First-principles data

gaseous SeH(NHtBu) (name: (tert-butylamido)hydridoselenium) was studied in ωB97X-D3(BJ), where its zero-point energy equals 4.012 eV. Within RPBE at r2SCAN's lattice, a vacancy–oxygen defect pair (V_Al–O_As) in aluminium arsenide (charge 0, C3v symmetry, local vibrational mode: the 2nd highest of 5) (remark: the ground state's spin is unsure; may lie within the host's longitudinal optical band) is found to have a harmonic mode frequency ω (64-site supercell, Brillouin zone sampled at one point) of 410 cm^-1. Cd-site Al in the core of the 30° Cd-core Shockley partial in cadmium(II) telluride in F-43m, #216 (Burgers vector 1/6⟨112⟩, line along ⟨110⟩, glide plane (111), core structure: glide set, unreconstructed, one defect per 18.5 Å of line) was studied in HSE06 on r2SCAN geometries (remark: not checked against measurements), where its lowest-formation-energy charge state in the dislocation core, EF at midgap equals 1 e and its most stable charge state in the bulk with the Fermi level at mid-gap equals 1 e. A surface O atom (bonded to 3 Hf, and to Si of the adsorbate; 0.9 Å below the adsorbate-free surface's top heavy atom) beside intact adsorbed SiBr4 on hydroxylated m-HfO₂(-111) slab with 2.3 singly coordinated and 2.3 bridge-bonded OH groups per nm² of surface (areal coverage of 0.76 per square nanometer) was studied in r2SCAN on r2SCAN+rVV10 geometries (remark: partly dissociated, with a bond stretched by over 18%; at best metastable, as a reacted form is lower), where its atoms-in-molecules (AIM) charge on O in the ground state equals -1.49 e and its Bader atomic charge q(O) in the core-hole final state, hole charge counted equals -0.90 e. Within GGA-PBEsol, the band of the wag of BH2 bonded to two Si (one mode per cell) at the reacting site after the step BH3(g) → BH2* + H* (at neighbouring atoms of two dimers in one row (bare Si and bare Si)) on Si (001) (2×1 phase, H-capped elsewhere) (simulation cell of 2.4 nm²) (remark: not checked against measurements; the product may have lower forms) is found to have a surface-normal component of the infrared intensity per cell of 2.3 km/mol. Within HSE06 on r2SCAN+rVV10 geometries, HfO₂ in the tetragonal P42/nmc structure with Tb replacing 18.8% of the cations, charge-balanced by vacancies on 4.69% of the O sites (cell and ions relaxed to zero stress, single Hf₂₆Tb₆O₆₁ SQS cell) (remark: not checked against measurements; the tetragonal cell is distorted, and is tetragonal only on average; nearer to cubic than to tetragonal; 4f levels left out) is found to have a theoretical Eg (counting any defect levels) of 5.75 eV. Mg_2/F-TiN(111) (full F layer on the next N sites) (before reaction with the surface) was studied in RPBE (remark: the same calculation in r2SCAN+rVV10 missed its lab check; an idealized termination), where its energy of the heaped or upright form relative to the flat-lying form equals -0.16 eV. Within r2SCAN on HSE06 geometries, K on Ga's site in wurtzite GaN in P63mc (charge +1, spin 3/2, about Cs symmetry, nucleus: Ga with 4 N at 1.93 to 1.95 Å, 1.95 Å from the atom with the most spin, mean of 2 alike) (remark: a state with opposed spins is lower; the ground state is unsure) is found to have a nuclear quadrupole coupling constant (NQCC) of gallium-69 of 15.8 MHz and a net spin within the atom's Voronoi cell of -0.008 electrons. An In atom (with a share of the trapped electrons; neighbours O at 2.11, 2.25, 2.31 and 2.43 Å; nearest metal In at 2.78 Å; 1.88 Å from the defect) at an O vacancy (charge 0; the missing O was bonded to 3 In; nearest metals In at 1.9 Å, In at 2.0 Å, In at 2.5 Å, Zn at 3.0 Å and Zn at 3.1 Å) in amorphous In-Zn-O with In:Zn = 2:1 was studied in LAK on r2SCAN geometries (remark: such values missed their lab check, which had only other elements; a learned potential made the glass), where its ¹¹⁵In quadrupole coupling C_Q (eQV_zz/h) equals -276 MHz and its quadrupolar asymmetry equals 0.61. Within r2SCAN+rVV10, 180° domain wall on (010) in ferroelectric orthorhombic Pca2_1 HfO₂ with N substituted for O at the wall (with the tetragonal pattern kept and the polar layers in register, at -2% biaxial strain across the polar axis, charge -1, defect at (0.25, 0.75, 0.25) of the non-polar parent's cell, 3-fold O site, one defect per 52 Å² of wall) is found to have a shortest bond distance around N at the energetically preferred domain-wall site of 2.05 Å, a net Bader charge of N at its preferred position at the wall of -1.77 e, a shortest nitrogen bond in the energetically preferred domain of 1.97 Å and a QB(N), lower-energy domain of -1.70 e. A surface Al atom (bonded to 5 O, and to N of the adsorbate; 0.9 Å below the adsorbate-free surface's top heavy atom) beside reacted SiMe3(NMe2) (split into C4H12NSi (on Al and O) and CH3 (on Al)) on clean surface of Al₂O₃ in the amorphous phase (areal coverage of 0.90 per square nanometer) was studied in PBEsol ΔSCF on r2SCAN+rVV10 geometries (remark: its lab check passed, but had no case like this; one small patch, and a learned potential made the glass; other products may be lower), where its Al 2p3/2 binding energy shift relative to the substrate peak equals 0.18 eV. Within r2SCAN meta-GGA, a Ga atom (bonded to 4 O; 3.48 Å from the defect) at interstitial H (charge -1; as H on metal; nearest metals Zn at 1.6 Å, Ga at 1.7 Å, Ga at 3.5 Å, In at 3.5 Å and In at 3.6 Å) in non-crystalline In–Ga–Zn oxide with [In]:[Ga]:[Zn] = 1:1:2 (remark: such values missed their lab check; a learned potential made the glass; usually not the lowest form at this charge) is found to have a C_Q(⁷¹Ga) of 19.9 MHz and a quadrupolar asymmetry of 0.21. the step N₂H₄* → NH₂NH* + H* on TMM-precovered Ru(10-15) (2.2 TMM/nm²) (1.35 nm² cell, tmm: trimethylenemethane) was studied in rev-vdW-DF2 (remark: this method missed its lab check on clean surfaces' barriers; the layer rearranges into a lower form than its reference; the layer has a lower arrangement that the search missed; counts from the reactant's rearranged layer; the search may have missed a lower arrangement of the layer), where its energy barrier for the surface reaction from the adsorbed initial state equals 0.60 eV and its reverse reaction barrier with respect to separately adsorbed products equals 1.13 eV. Within PBE0-D3(BJ)/SMD//B3LYP-D4, the aqueous cleavage of the Si-N bond of Si(NHSiH3)(NH2)2-NH2 (a cluster model of silicon nitride) by H2F3⁻ (3 further explicit waters, etchant at 1 mol/L, associative path) (remark: this method missed its lab check) is found to have a reactant-complex free energy at 25 °C, referenced to the free reactants of -9.1 kJ mol⁻¹, a relative Gibbs energy of TS1 (Si-F formation, 25 °C, separated reactants taken as zero) of 20.3 kJ mol⁻¹, a free-energy difference at 25 °C (first intermediate, an adduct, minus separated reactants) of -43.8 kJ mol⁻¹, a relative free energy at 25 °C of the adduct formed as the second intermediate, with the sum of the isolated reactants set to zero of -43.3 kJ mol⁻¹, a Gibbs free energy of TS2 (Si–N bond cleavage with H transfer) relative to the separated reactants at 25 °C of -16.3 kJ mol⁻¹ and a G(product complex) − G(separated reactants) at 25 °C of -95.4 kJ mol⁻¹. A nitrogen–magnesium defect pair (N_O–Mg_In) in cubic diindium trioxide (charge +1, spin 1/2, on the In site with 6 O at a mean 2.19 Å, about C1 symmetry, nucleus: In with 5 O at 2.08 to 2.20 Å, 3.06 Å from the atom with the most spin) was studied in PBEsol on HSE06 geometries, where its NQCC of ¹¹⁵In equals -113 MHz and its net spin within the atom's Voronoi cell equals 0.004 electrons. Within r2SCAN meta-GGA, an O atom (bonded to 1 In and 2 Ga; 3.28 Å from the defect) at an O vacancy with one H 2.1 Å away (charge -1; as H on metal; the missing O was bonded to 1 In and 2 Ga; the metals nearest to the vacant site are Ga at 1.6 Å, Ga at 1.6 Å, In at 2.3 Å, Ga at 3.5 Å and Ga at 3.8 Å) in amorphous In-Ga-Zn oxide (In:Ga:Zn = 2:3:1) (remark: not checked against measurements; a learned potential made the glass; metals trap two of the electrons, and in HSE06 such forms are almost never as stable as charge +1; without the cell's charged background, about 0.2 eV higher per unit of positive charge; with the core hole its sign may differ) is found to have an initial-state O 1s core-level shift (CLS) from the mean O binding energy in the defect-free film of 0.45 eV and an initial-state ΔBE(O 1s) vs. the same atom without the defect of -0.07 eV. Within HSE06 on r2SCAN geometries, an O atom (bonded to 3 In and 1 Zn; 3.21 Å from the defect) at an O vacancy holding one H (charge -1; as H on metal; the missing O was bonded to 2 In, 1 Ga and 1 Zn; nearest metals In at 2.0 Å, In at 2.2 Å, Zn at 2.5 Å, Ga at 3.0 Å and Zn at 3.1 Å) in amorphous In-Ga-Zn oxide (In:Ga:Zn = 2:1:3) (remark: such values missed their lab check; a learned potential made the glass; metals trap two of the electrons, and in HSE06 such forms are almost never as stable as charge +1) is found to have a ¹⁷O quadrupole coupling constant (C_Q) of 2.98 MHz. An O atom (bonded to 3 Ga and 1 Zn; 3.96 Å from the defect) at an O vacancy holding one H (charge +1; as H on metal; the missing O was bonded to 3 Ga; nearest metals Ga at 1.9 Å, Ga at 2.0 Å, Ga at 2.3 Å, Ga at 3.4 Å and Ga at 3.4 Å) in amorphous Ga-Zn-O with Ga:Zn = 5:1 was studied in r2SCAN meta-GGA (remark: not checked against measurements; a learned potential made the glass; without the cell's charged background, about 0.2 eV higher per unit of positive charge; with the core hole its sign may differ), where its initial-state O 1s core-level shift (CLS) from the mean O binding energy in the defect-free film equals -0.12 eV and its initial-state ΔBE(O 1s) vs. the same atom without the defect equals -0.06 eV. F on O's site next to N on O's site in hexagonal La2O3 in P-3m1 (charge -1, spin 1/2, on the O site with 6 La at a mean 2.73 Å and the O site with 4 La at a mean 2.39 Å, about Cs symmetry, nucleus: La with 7 O at 2.31 to 2.77 Å, 3.96 Å from the atom with the most spin) was studied in HSE06 hybrid DFT (remark: this charge is never the stable one; the defect's images may have set the spin's place), where its net spin within the atom's Voronoi cell equals 0.006 electrons, its integrated d spin density inside the atomic PAW sphere equals 0.003 electrons and its f-orbital spin population in the atom's PAW sphere equals 0.002 electrons. An O atom (bonded to 2 In, 1 Ga and 1 Zn; to 2 In and 1 Ga without the defect; 2.00 Å from the defect) at an O vacancy (charge +2; the missing O was bonded to 2 In, 1 Ga and 1 Zn; nearest metals Ga at 1.6 Å, Zn at 2.1 Å, In at 2.6 Å, In at 2.8 Å and Zn at 3.4 Å) in non-crystalline In–Ga–Zn oxide with [In]:[Ga]:[Zn] = 2:1:2 was studied in r2SCAN meta-GGA (remark: such values missed their lab check; a learned potential made the glass), where its ¹⁷O quadrupole coupling constant (C_Q) equals 4.20 MHz and its quadrupolar asymmetry equals 0.20. Within DFT-LDA, polar orthorhombic (Pca21) ZrO₂ with Ba on 6.25% of the cation sites and compensating vacancies on 3.12% of the O sites ((111)-oriented film at +2% biaxial strain, single Zr₃₀Ba₂O₆₂ special quasirandom structure, lowest unconstrained polarization-switching path found for 32 formula units) (remark: not checked against measurements; the polar phase is strongly distorted) is found to have a switching barrier Eb of 41.5 meV per formula unit. Within PBEsol on HSE06 geometries, a vacancy–carbon defect pair (V_N–C_N) in boron nitride in F-43m, #216 (charge +1, spin 1/2, about Cs symmetry, nucleus: B with 4 N at 1.55 to 1.60 Å, 2.41 Å from the atom with the most spin) is found to have an a_iso(¹¹B) of 5.29 MHz, a ¹¹B anisotropic hyperfine constant b (A∥ = a + 2b) of 0.90 MHz, a ¹¹B nuclear quadrupole coupling eQV_zz/h of 0.64 MHz and a net spin within the atom's Voronoi cell of 0.007 electrons. Within r2SCAN+rVV10, the 6-cation-layer unsupported (101) slab of anatase TiO₂ (space group I41/amd) (2×1 cell, bare, 1 Zr_Ti per 39 Å² cell, dopants in the outermost cation layer) (remark: not checked against measurements) is found to have an average effective coordination number of Zr of 5.8, a mean Zr bond distance of 2.060 Å, an average q_Bader(Zr) of 2.64 e and a change in bond vectors far from the dopant atoms (mean) of 0.01 Å. Within r2SCAN meta-GGA, an extra S atom in amorphous Ti37Al27C36 (in one cell, at the highest saddle of the easiest endless path, with nearby atoms Al 2.23, Al 2.33, Al 2.36, Ti 2.39, Ti 2.66 Å away) (remark: a learned potential made the glass) is found to have an approximate partial atomic volume of sulfur of 15.2 Å3 and a maximum host-atom displacement (Al atom) of 0.65 Å. A surface Al atom (bonded to 3 N and F; 1.8 Å below the adsorbate-free surface's top heavy atom) beside intact adsorbed pyridine on AlN(0001) surface with three F atoms per four surface Al atoms (areal coverage of 1.00 per square nanometer) was studied in PBEsol ΔSCF on r2SCAN+rVV10 geometries (remark: its lab check passed, but had no case like this; the slab has an unscreened polarization field; the slab's own field lowers the top's lines by roughly 0.55 eV against the substrate's; its calibration, in a metal, may not carry over; a bond of the surface opens), where its Al 2p3/2 binding energy (referenced to the vacuum level of the adsorbate-free surface, calibrated to one measured line) equals 80.60 eV. the reaction WOCl4(g) + 3 HCOOH(g) → W(s) + 3 CO2(g) + 4 HCl(g) + H2O(g) was studied in r2SCAN+rVV10//rev-vdW-DF2 (remark: this method missed its lab check, putting depositions too far uphill), where its electronic energy change of the reaction, ΔE equals 1.42 eV, its free energy change of the reaction at 200 °C, 1 bar of each gas equals -1.36 eV, its free energy change of the reaction at 300 °C, 1 bar of each gas equals -1.86 eV and its free energy change of the reaction at 400 °C, 1 bar of each gas equals -2.36 eV. Within r2SCAN meta-GGA, cleavage through a sheet of interstitial H in the (100) plane of Ga2O3 in C2/m (β-gallia-type structure, axes b < c < a, β = 104°, 11.29 H per nm² or 2 per primitive cell of the plane, neutral cell, cut between atomic planes 1.83 Å apart, with O outermost on both sides) (remark: the guests' form in the crystal is probably only metastable) is found to have a cleavage stress σ at an opening of 2.2 Å (unrelaxed) of 1.04 GPa. the second transition state in the aqueous cleavage of the Ge-O bond of Ge(OH)3-OSiH3 (a cluster model of SiGe's oxide) by HF (4 further explicit waters, etchant at 1 mol/L, associative path; at this point: H transfer) was studied in ωB97M-V/SMD//B3LYP-D4, where its Ge-O Wiberg bond order (bond to the leaving group) equals 0.44, its q_IAO(central Ge) equals 1.77 e and its IAO charge q(O) of the leaving atom equals -0.89 e. A Zn atom (bonded to 5 O; 2.26 Å from the defect) at an O vacancy with one H 3.7 Å away (charge -1; as H on metal; the missing O was bonded to 1 In, 1 Ga and 2 Zn; the metals nearest to the vacant site are Ga at 1.2 Å, Ga at 1.7 Å, Ga at 2.8 Å, Zn at 3.0 Å and In at 3.3 Å) in a-InGaZnO₄ (cooling rate 3 K/ps) was studied in HSE06 on r2SCAN geometries (remark: such values missed their lab check; a learned potential made the glass; it may ionize in a larger cell; metals trap two of the electrons, and in HSE06 such forms are almost never as stable as charge +1; the sign means little, as η is near 1), where its ⁶⁷Zn quadrupolar coupling constant C_Q equals -18.9 MHz. Within r2SCAN with HSE06 band edges, substitutional selenium on the oxygen site in lead zirconate titanate 50/50 in R3m, #160 (9b site, nearest neighbors 1 Ti + 1 Zr, mean bond length 2.05 Å, growth limit giving the lowest formation energy, Δμ(Se) = -0.32 eV and Δμ(O) = -1.47 eV vs. the elemental phases) (remark: a lower state may be missing; an unsure finite-size correction; not checked against measurements) is found to have a formation energy at the VBM for charge state +6 of -4.39 eV. Within LC-ωPBE-D3(BJ)/SMD//B3LYP-D4, the aqueous cleavage of the Ge-H bond of GeH3-H by F⁻ with NH4⁺ (direct mechanism with no adduct intermediate, 3 additional explicit waters, preformed etchant complex at 1 mol/L) (remark: this method missed its lab check; ωB97M-V's barriers for Ge and SiGe are far above those from measured etch rates) is found to have a largest free energy barrier at 25 °C measured from the reactants or any preceding minimum of 155.0 kJ mol⁻¹ and a log10 of the pseudo-first-order Eyring rate constant per bond in s⁻¹ at 25 °C and 1 mol/L preassociated etchant of -14.4. The reaction H2Se(g) → SeH* + H* (dissociative adsorption; SeH goes to the Ga atom and H to the As atom) at two bonded surface atoms (bare Ga and bare As) on adsorbate-free GaAs(110) (surface supercell of 1.35 nm²) was studied in transition-state theory on ωB97M-V//r2SCAN+rVV10 (remark: r2SCAN+rVV10 missed its lab check on barriers), where its base-10 logarithm of the per-site rate (s⁻¹, per free site) of barrier crossing from the gas at 1 Torr and 400 °C equals 0.5, its base-10 logarithm of the per-site rate (s⁻¹, per free site) of barrier crossing from the gas at 1 Torr and 550 °C equals 0.8, its base-10 logarithm of the per-site rate (s⁻¹, per free site) of barrier crossing from the gas at 1 Torr and 700 °C equals 1.1, its log10 k_ads→TS (k in s⁻¹) at 400 °C equals 6.2, its log10 k_ads→TS (k in s⁻¹) at 550 °C equals 7.5 and its log10 k_ads→TS (k in s⁻¹) at 700 °C equals 8.4.